r2SCAN gives cubic potassium bismuthide (-1% [110] uniaxial strain) an E_strain of 0.239 meV/atom and a stress along the uniaxial loading direction (positive for tension) of -0.178 GPa. LAK gives yttrium niobate (YNbO4) (Cmmm) a formation energy from the elements of -3.40 eV atom⁻¹. PET-OMAD-S (machine-learned potential) predicts that HfSiC2 (P63mc) has a G_H of 56.53 GPa, a VRH Young's modulus of 152.5 GPa, a single-crystal elastic constant C11 of 275.7 GPa, a single-crystal elastic constant C12 of 103.0 GPa, a single-crystal elastic constant C13 of 123.1 GPa and a single-crystal elastic constant C33 of 264.4 GPa. HSE06@PBE gives SnCdGe2N4 (Cm) (on the lattice of SnZnGe2N4) a calculated energy gap of 0.87 eV. PBEsol predicts that InGa2AlP4 (Cm) (+3% [010]/[001] shear strain) has a calculated smallest valence-to-conduction band gap at the same k-point of 1.017 eV. revTPSS predicts that magnesium germanium nitride (MgGeN2) (P21/c) (biaxially strained by +2% in the (010) plane, cell otherwise fixed) (remark: doubtful) has a hole effective mass (harmonic mean over directions) of 0.905 m_0. PBE predicts that ordered Sn0.125Si0.375Ge0.5 (Amm2) has a first-shell Sn bond distance (max.) of 2.611 Å. PBE gives BaLi2SnSe4 (P-421m) a mean atomic volume of 30.6 Å³ per atom.